Calculated properties

NpB12 [Fm-3m] was studied in r2SCAN meta-GGA, where its formation energy equals -0.26 eV per atom.
Within r²SCAN+U, orthorhombic tristrontium tungstate [Pnma] is found to have a formation energy of -2.99 eV per atom.